Computed values

r²SCAN run on AuTlO2 (space group Cmcm) finished: net magnetic moment μ = 0.00 Bohr magnetons per atom
r2SCAN+U run on Cr2SiO4 (chromium(II) orthosilicate) (space group Fddd) finished: net magnetic moment μ = 0.00 Bohr magnetons per atom
r²SCAN run on SnSrLi2 (space group Fm-3m) finished: net magnetic moment μ = 0.00 Bohr magnetons per atom
r²SCAN run on B3PO3 (space group R3) finished: net magnetic moment μ = 0.00 Bohr magnetons per atom
r²SCAN run on CuPdLa (space group P6_3/mmc) finished: net magnetic moment μ = 0.00 Bohr magnetons per atom
r²SCAN run on Co2Ag3F10 (space group P-1) (remark: the magnetic order is undecided) finished: net magnetic moment μ = 0.00 Bohr magnetons per atom
GGA-PBE run on B2 YIr (space group Pm-3m) finished: net magnetic moment μ = 0.00 Bohr magnetons per atom
r2SCAN+D4 run on GaAlTe2 (space group P63mc) finished: net magnetic moment μ = 0.00 Bohr magnetons per atom
r2SCAN+U run on Cs3Fe2Cl9 (space group P-3m1) finished: net magnetic moment μ = 0.00 Bohr magnetons per atom
GGA-PBE run on BaWSiN4 (space group I-4) finished: net magnetic moment μ = 0.00 Bohr magnetons per atom
r2SCAN+rVV10 run on VLiO2 (space group Fd-3m) finished: net magnetic moment μ = 0.00 Bohr magnetons per atom
r2SCAN+rVV10 run on bismuth-II finished: net magnetic moment μ = 0.00 Bohr magnetons per atom